Simulation summary

RPA@r2SCAN run on ordered Zr₀.₅Ti₀.₅PtPd₂ (P4/mmm) finished: enthalpy of mixing ΔH_mix from the P4/mmm end members ZrPtPd₂ and TiPtPd₂ = -7.252 meV/atom